[r2SCAN meta-GGA] Ga₄PdIrY₂ (space group Amm2): resistivity times mean free path along worst axis = 22.2 ×10⁻¹⁶ Ω m²
[r2SCAN meta-GGA] La2PdCu3As4 (space group P-4m2): resistivity times mean free path along worst axis = 58.1 ×10⁻¹⁶ Ω m²
[r2SCAN meta-GGA] Ni3InSnSe2 (space group R-3m): resistivity times mean free path along worst axis = 31.2 ×10⁻¹⁶ Ω m²
[r2SCAN meta-GGA] GaCo₂Zr₂ (space group C2/c): resistivity times mean free path along worst axis = 34.3 ×10⁻¹⁶ Ω m²
[r2SCAN meta-GGA] Ru₃NiSc₄ (space group P4/mmm): resistivity times mean free path along worst axis = 12.8 ×10⁻¹⁶ Ω m²
[r2SCAN meta-GGA] Ga₄Au₅Pd (space group C2/m): resistivity times mean free path along worst axis = 16.0 ×10⁻¹⁶ Ω m²
[r2SCAN meta-GGA] MoNb₂Ti₃ (space group P2₁/m): resistivity times mean free path along worst axis = 16.0 ×10⁻¹⁶ Ω m²
[r2SCAN meta-GGA] Zn₈Au₃Cu₃ (space group P1̄): resistivity times mean free path along worst axis = 15.6 ×10⁻¹⁶ Ω m²
[r2SCAN meta-GGA] Al₄FeMn (space group P4/mmm): resistivity times mean free path along worst axis = 580 ×10⁻¹⁶ Ω m²
[r2SCAN meta-GGA] Co₂MnHf₂ (space group Immm): resistivity times mean free path along worst axis = 24.6 ×10⁻¹⁶ Ω m²
[r2SCAN meta-GGA] Zn₃MgLa₄ (space group Pmmm): resistivity times mean free path along worst axis = 16.8 ×10⁻¹⁶ Ω m²
[r2SCAN meta-GGA] Sn₂NiLa₈ (space group C2/m): resistivity times mean free path along worst axis = 51.5 ×10⁻¹⁶ Ω m²
[r2SCAN meta-GGA] GaCo₂Ti₂ (space group Immm): resistivity times mean free path along worst axis = 20.1 ×10⁻¹⁶ Ω m²
[r2SCAN meta-GGA] Fe₂Sr₂Ge₂C (space group C2/m): resistivity times mean free path along worst axis = 61.2 ×10⁻¹⁶ Ω m²
[r2SCAN+rVV10] BiGaY₂ (space group Cmcm): resistivity times mean free path along worst axis = 103 ×10⁻¹⁶ Ω m²
[r2SCAN meta-GGA] Ga₂AgMg (space group I4/mmm): resistivity times mean free path along worst axis = 12.9 ×10⁻¹⁶ Ω m²
[r2SCAN meta-GGA] Pt₄Mg₄Sr₃ (space group Immm): resistivity times mean free path along worst axis = 43.6 ×10⁻¹⁶ Ω m²
[r2SCAN meta-GGA] Hf₃O (space group P6₃22): resistivity times mean free path along worst axis = 40.0 ×10⁻¹⁶ Ω m²
[r2SCAN meta-GGA] Cu₄PtSc₅ (space group P4/mmm): resistivity times mean free path along worst axis = 16.1 ×10⁻¹⁶ Ω m²
[r2SCAN meta-GGA] RhCoSi (space group Cmcm): resistivity times mean free path along worst axis = 26.4 ×10⁻¹⁶ Ω m²
[r2SCAN+rVV10] La₄SiBi₂ (space group I4̄2d): resistivity times mean free path along worst axis = 61.4 ×10⁻¹⁶ Ω m², spin polarisation of current = 17 %
[r2SCAN+rVV10] 3R-Nb₂CS₂: resistivity times mean free path along worst axis = 84.2 ×10⁻¹⁶ Ω m²
[r2SCAN meta-GGA] Zn₃Ir₂MgGe₂ (space group P3m1): resistivity times mean free path along worst axis = 193 ×10⁻¹⁶ Ω m²
[r2SCAN meta-GGA] BiPd₆Ba₂P (space group Pmmn): resistivity times mean free path along worst axis = 72.3 ×10⁻¹⁶ Ω m²
[r2SCAN meta-GGA] Sc10In3Sb3 (space group P-62m): resistivity times mean free path along worst axis = 75.2 ×10⁻¹⁶ Ω m², spin polarisation of current = 13 %
[r2SCAN meta-GGA] IrLa₂Si₂ (space group C2/m): resistivity times mean free path along worst axis = 32.4 ×10⁻¹⁶ Ω m²
[r2SCAN meta-GGA] V2NiRh (space group P4/mmm): resistivity times mean free path along worst axis = 6.39 ×10⁻¹⁶ Ω m²
[r2SCAN meta-GGA] Sn₂Cu₂Th (space group P4/nmm): resistivity times mean free path along worst axis = 82.9 ×10⁻¹⁶ Ω m²
[r2SCAN meta-GGA] Al₂La₃Si₄ (space group C2/m): resistivity times mean free path along worst axis = 27.0 ×10⁻¹⁶ Ω m²
[r2SCAN meta-GGA] AuRhBa₃ (space group P2₁/m): resistivity times mean free path along worst axis = 72.6 ×10⁻¹⁶ Ω m²
[r2SCAN meta-GGA] IrRuSr₂Si₂ (space group P4̄m2): resistivity times mean free path along worst axis = 28.7 ×10⁻¹⁶ Ω m², spin polarisation of current = 50 %
[r2SCAN meta-GGA] LaPd2SnAs (space group P4/nmm): resistivity times mean free path along worst axis = 47.1 ×10⁻¹⁶ Ω m²